La2SeF2Cl2 (R-3m), ε_[1-100] = +2.4%, uniaxial
functional: rVV10
E_strain: 3.539 meV/atom
uniaxial stress (tension positive): 2.030 GPa

SnGe4SSe4 (R3m), uniaxial [0001] strain of -3%, laterally clamped
functional: LDA
remark: doubtful: it relaxed to a cell whose proportions differ from the given one's by over 8%
E_strain: 4.776 meV/atom
uniaxial stress (tension positive): -2.380 GPa

SrVF6 (R-3m), (11-20) biaxial strain, ε∥ = +2%, ε⊥ = 0
functional: SevenNet-l3i5+D3(BJ) (machine-learned potential)
E_strain: 4.097 meV/atom
average in-plane stress (tensile positive): 2.301 GPa

InAlS3 (R3c), -1.5% uniaxial strain along [0001]
functional: PET-OMat-S (machine-learned potential)
E_strain: 1.400 meV/atom
uniaxial stress (tension positive): -1.378 GPa

Mo2SSe2Te (Pm), +2% isotropic strain within the (001) plane
functional: LDA
E_strain: 10.23 meV/atom
average in-plane stress (tensile positive): 4.122 GPa

AlB2-type MgB2, ε_[11-20] = -3%, uniaxial
functional: LDA
remark: doubtful
E_strain: 11.08 meV/atom

beta-Be3N2, -1.2% isotropic strain within the (0001) plane
functional: PET-OMAD-S (machine-learned potential)
E_strain: 3.610 meV/atom
average in-plane stress (tensile positive): -7.254 GPa

Cd2Zn4SeS5 (P1), uniaxial [001] strain of +3%, laterally clamped
functional: PBEsol
E_strain: 6.667 meV/atom
uniaxial stress (tension positive): 3.276 GPa